HSE06+D3(BJ) gives an O vacancy near the interface of amorphous Al2O3 on monolayer WSe2 (4.3 Å into the amorphous Al2O3 from interface 2, at a site bonded to 3 Al) (remark: one site in one model; one charge is only metastable; the glass itself may hold the carrier; includes a wider rearrangement of the stack; the defect moves or rebonds away from this site; not converged with the cell's size; a lower structure may be missing; this method missed its lab check; includes rebonding) a configuration-coordinate difference ΔQ between the +2 and 0 charge states of 10.4 amu^½ Å.

HSE predicts that interstitial Zr in monoclinic ZrO2 (space group P21/c) (net spin 1 μB at charge +1 and 0 μB at charge 0) has a configuration-coordinate difference ΔQ between the q = +1 and q = 0 equilibrium geometries of 1.83 amu^½ Å and a largest atom displacement on changing charge state, +1/0 of 0.14 Å.

r²SCAN gives interstitial H in theta-Al2O3 (space group C2/m) (net spin 1 μB at charge 0 and 0 μB at charge -1) (remark: one charge is never the lowest (negative U)) a configuration-coordinate difference ΔQ between the q = 0 and q = -1 equilibrium geometries of 1.67 amu^½ Å and a largest atom displacement on changing charge state, 0/-1 of 0.36 Å.

DD-r2SCAN gives Mn on B's site in BN (space group F-43m) (net spin 1 μB at charge +1 and 2 μB at charge 0, in a metastable form at charge 0) (remark: a lower electronic state was found) a configuration-coordinate difference ΔQ between the q = +1 and q = 0 equilibrium geometries of 1.29 amu^½ Å and a largest atom displacement on changing charge state, +1/0 of 0.13 Å.

r²SCAN predicts that the (V_O–Si_Hf) defect complex in monoclinic HfO2 (on the O site with 3 Hf neighbours at a mean 2.08 Å, net spin 1 μB at charge -1 and 0 μB at charge -2) has a configuration-coordinate difference ΔQ between the q = -1 and q = -2 equilibrium geometries of 2.49 amu^½ Å and a largest atom displacement on changing charge state, -1/-2 of 0.14 Å.

HSE gives the (V_N–P_N) defect complex in wurtzite GaN (space group P63mc) (net spin 1 μB at charge 0 and 0 μB at charge -1) a configuration-coordinate difference ΔQ between the q = 0 and q = -1 equilibrium geometries of 2.57 amu^½ Å and a largest atom displacement on changing charge state, 0/-1 of 0.16 Å.

HSE predicts that gallium interstitial near the heterointerface of an amorphous Al2O3 film on amorphous InGa3Zn2O8 (6.8 Å into the amorphous InGa3Zn2O8 from interface 1, bonded to 4 O at charge +3, bonded to 1 In + 3 O at charge +1) (remark: one site in one model; one charge is only metastable; the glass itself may hold the carrier; not converged with the cell's size; this method missed its lab check; includes rebonding) has a configuration-coordinate difference ΔQ between the +3 and +1 charge states of 17.5 amu^½ Å.

HSE predicts that the (H_i–V_C) defect complex in 4H-SiC (space group P63mc) (on the hexagonal site of C, net spin 0 μB at charge +3 and 1 μB at charge +2, in a metastable form at charge +3) (remark: one charge is never the lowest (negative U)) has a configuration-coordinate difference ΔQ between the q = +3 and q = +2 equilibrium geometries of 1.40 amu^½ Å and a largest atom displacement on changing charge state, +3/+2 of 0.71 Å.